- W3MoSi8 (P2/m), neutral C interstitial, 24-atom cell, from the pure elements: MACE-MPA-0 (machine-learned potential) defect formation enthalpy ΔHf 3.88 eV